Formula	Case	Functional	Remark	Result
amorphous sp²-bonded BN	reaction B-N + HF → B-F + H-N of one molecule with one B-N bond, at one 1.51 Å bond picked for a low product, with the attacked B bonded to 3 N, and the leaving N to 3 B at angles of 105° and 135° to the bond	PBE0-D3(BJ) on r2SCAN+rVV10 geometries	the glass is a bond-switching model; the molecule splits at another bond first	calculated zone-centre energy gap of the cell at the product geometry 4.37 eV
amorphous carbon-doped silicon oxide (SiCOH) with a methyl/Si molar ratio of one third (represented by Si30C10O55H30)	reaction Si-O + HCl → Si-Cl + H-O of one molecule with one Si-O bond, for one 1.65 Å Si–O bond selected for low transition-state energy, attacked Si coordinated by 3 O and 1 C, leaving O by 2 Si, Si–O–Si angle 122°	PBE0-D3(BJ) on r2SCAN+rVV10 geometries	the glass is a bond-switching model	calculated electronic gap of the cell at k = 0 before the gas molecule enters 8.08 eV; calculated Γ–Γ gap of the periodic cell at the reactant-complex geometry 8.08 eV; calculated gamma-point energy gap of the simulation cell at the TS geometry 7.42 eV; calculated zone-centre energy gap of the cell at the product geometry 8.09 eV
hydrogenated amorphous silicon carbonitride (a-SiCN:H, 39 at.% H, Si36N22C28H54 cell)	reaction Si-C + HBr → Si-Br + H-C of one molecule with one Si-C bond, for one representative 1.89 Å Si–C bond, attacked Si coordinated by 3 N and 1 C, leaving C by 2 H and 2 Si, at 107°, 110° and 115° to the breaking bond	PBE0-D3(BJ) on r2SCAN+rVV10 geometries	the glass is a bond-switching model; the molecule splits at another bond first	calculated zone-centre energy gap of the cell at the product geometry 5.13 eV
SiO2 with an amorphous structure	reaction Si-O + CH3OH → Si-OCH3 + H-O of one molecule with one Si-O bond, one bond selected for low E_product, r = 1.62 Å, θ(Si–O–Si) = 143°, nearest neighbors of attacked Si: 4 O, of leaving O: 2 Si	PBE0-D3(BJ) on r2SCAN+rVV10 geometries	a learned potential made the glass	calculated electronic gap of the cell at k = 0 before the gas molecule enters 8.24 eV; calculated Γ–Γ gap of the periodic cell at the reactant-complex geometry 6.98 eV; calculated gamma-point energy gap of the simulation cell at the TS geometry 7.91 eV; calculated zone-centre energy gap of the cell at the product geometry 7.85 eV
methylated silica glass (SiCOH) with three Si atoms for every two methyl groups (simulation cell Si27C18O45H54)	reaction Si-O + CH3OH → Si-OCH3 + H-O of one molecule with one Si-O bond, local geometry of one site picked for low-energy transition and final states: 1.63 Å bond from the attacked Si (4 O ligands) to the leaving O (bound to 2 Si, 126° apart)	r2SCAN+rVV10	the glass is a bond-switching model	calculated electronic gap of the cell at k = 0 before the gas molecule enters 6.12 eV; calculated Γ–Γ gap of the periodic cell at the reactant-complex geometry 5.22 eV; calculated gamma-point energy gap of the simulation cell at the TS geometry 6.05 eV; calculated zone-centre energy gap of the cell at the product geometry 6.07 eV
a-SiO_x with x = 1.5 (simulation cell: Si44O66)	reaction Si-Si + HF → Si-F + H-Si of one molecule with one Si-Si bond, one typical bond, r = 2.33 Å, attacked Si with CN_O = 1 and CN_Si = 3, leaving Si with CN_O = 3 and CN_Si = 1, leaving-atom angles to the bond 105°/110°/115°	PBE0-D3(BJ) on r2SCAN+rVV10 geometries	the glass is a bond-switching model	calculated electronic gap of the cell at k = 0 before the gas molecule enters 4.58 eV; calculated Γ–Γ gap of the periodic cell at the reactant-complex geometry 4.64 eV; calculated gamma-point energy gap of the simulation cell at the TS geometry 4.60 eV; calculated zone-centre energy gap of the cell at the product geometry 4.52 eV
hydrogenated amorphous silicon carbonitride (SiCN:H) with 21% H (modelled as Si46N32C26H28)	reaction Si-N + H2O → Si-OH + H-N of one molecule with one Si-N bond, at one 1.84 Å bond picked for a low transition state, with the attacked Si bonded to 1 N and 3 C, and the leaving N to 3 Si at angles of 84° and 132° to the bond	PBE0-D3(BJ) on r2SCAN+rVV10 geometries	the glass is a bond-switching model; this glass's gap and easiest reactions may be those of defects	calculated electronic gap of the cell at k = 0 before the gas molecule enters 4.65 eV; calculated Γ–Γ gap of the periodic cell at the reactant-complex geometry 4.67 eV; calculated gamma-point energy gap of the simulation cell at the TS geometry 4.71 eV; calculated zone-centre energy gap of the cell at the product geometry 4.72 eV
Si40C44H60 model of a-SiC:H at 42 at% H	reaction Si-CH3 + H2 → Si-H + CH4 of one molecule with one Si-CH3 bond, at one 1.88 Å bond picked for a low transition state and for a low product, with the attacked Si bonded to 2 C and 2 Si, and the leaving C to 3 H and 1 Si at angles of 108°, 109° and 114° to the bond	PBE0-D3(BJ) on r2SCAN+rVV10 geometries	the glass is a bond-switching model	calculated electronic gap of the cell at k = 0 before the gas molecule enters 4.35 eV; calculated Γ–Γ gap of the periodic cell at the reactant-complex geometry 4.26 eV; calculated gamma-point energy gap of the simulation cell at the TS geometry 4.07 eV; calculated zone-centre energy gap of the cell at the product geometry 4.40 eV
amorphous Al2SiO5	reaction Al-O + H2O → Al-OH + H-O of one molecule with one Al-O bond, at one 1.81 Å bond picked as typical, with the attacked Al bonded to 4 O, and the leaving O to 3 Al at angles of 110° and 115° to the bond	PBE0-D3(BJ) on r2SCAN+rVV10 geometries	a learned potential made the glass	calculated electronic gap of the cell at k = 0 before the gas molecule enters 6.62 eV; calculated Γ–Γ gap of the periodic cell at the reactant-complex geometry 6.51 eV
amorphous Si44N62H26 (a model of SiN:H at 20 at.% H concentration)	reaction Si-H + NH3 → Si-NH2 + H2 of one molecule with one Si-H bond, one representative 1.46 Å bond, attacked Si coordinated by 1 H and 3 N, leaving H by 1 Si	PBE0-D3(BJ) on r2SCAN+rVV10 geometries	the glass is a bond-switching model	calculated electronic gap of the cell at k = 0 before the gas molecule enters 5.20 eV; calculated Γ–Γ gap of the periodic cell at the reactant-complex geometry 5.20 eV; calculated gamma-point energy gap of the simulation cell at the TS geometry 5.16 eV; calculated zone-centre energy gap of the cell at the product geometry 5.18 eV
InGaZnO4 with an amorphous structure	reaction Ga-O + H2 → Ga-H + H-O of one molecule with one Ga-O bond, at one 2.11 Å bond picked as typical, with the attacked Ga bonded to 5 O, and the leaving O to 1 Zn, 2 In and 1 Ga at angles of 98°, 110° and 139° to the bond	r2SCAN+rVV10	a learned potential made the glass	calculated electronic gap of the cell at k = 0 before the gas molecule enters 1.32 eV; calculated Γ–Γ gap of the periodic cell at the reactant-complex geometry 1.40 eV
Si2N2O with an amorphous structure	reaction Si-N + HF → Si-F + H-N of one molecule with one Si-N bond, for one 1.63 Å Si–N bond selected for low transition-state energy, attacked Si coordinated by 3 N and 1 O, leaving N by 2 Si, Si–N–Si angle 126°	r2SCAN+rVV10	a learned potential made the glass; the molecule splits at another bond first; the attacked bond doesn't fully break	calculated zone-centre energy gap of the cell at the product geometry 3.87 eV
amorphous Zr2Al2O7	reaction Al-O + H2O → Al-OH + H-O of one molecule with one Al-O bond, at one 1.75 Å bond picked for a low transition state, with the attacked Al bonded to 4 O, and the leaving O to 2 Al and 1 Zr at angles of 108° and 112° to the bond	PBE0-D3(BJ) on r2SCAN+rVV10 geometries	a learned potential made the glass	calculated electronic gap of the cell at k = 0 before the gas molecule enters 6.10 eV
amorphous SiBCN with 8% H (modelled as Si28B24N54C8H10)	reaction Si-N + HF → Si-F + H-N of one molecule with one Si-N bond, at one 1.86 Å bond picked for a low transition state, with the attacked Si bonded to 3 N and 1 C, and the leaving N to 3 Si at angles of 107° and 119° to the bond	r2SCAN+rVV10	the glass is a bond-switching model; this glass's gap and easiest reactions may be those of defects; the attacked bond doesn't fully break	calculated gamma-point energy gap of the simulation cell at the TS geometry 2.78 eV; calculated zone-centre energy gap of the cell at the product geometry 2.78 eV
phosphorus-doped oxide (PSG) with 1 P per 8 Si (Si32P4O74 cell)	reaction P-O + H2O → P-OH + H-O of one molecule with one P-O bond, at one 1.58 Å bond picked for a low transition state and for a low product, with the attacked P bonded to 4 O, and the leaving O to 1 P and 1 Si at an angle of 147° to the bond	PBE0-D3(BJ) on r2SCAN+rVV10 geometries	the glass is a bond-switching model	calculated electronic gap of the cell at k = 0 before the gas molecule enters 7.85 eV; calculated Γ–Γ gap of the periodic cell at the reactant-complex geometry 7.67 eV; calculated zone-centre energy gap of the cell at the product geometry 7.91 eV
amorphous SiO2 network averaging 1/6 OH group per Si atom (model stoichiometry Si36O75H6)	reaction Si-OH + H2O → Si-OH + H2O of one molecule with one Si-OH bond, at one typical 1.62 Å bond of the attacked SiO4 unit, leaving O attached to 1 H and 1 Si, its other bond at 118° to this one	PBE0-D3(BJ) on r2SCAN+rVV10 geometries	the glass is a bond-switching model	calculated electronic gap of the cell at k = 0 before the gas molecule enters 8.20 eV; calculated Γ–Γ gap of the periodic cell at the reactant-complex geometry 7.92 eV; calculated zone-centre energy gap of the cell at the product geometry 8.19 eV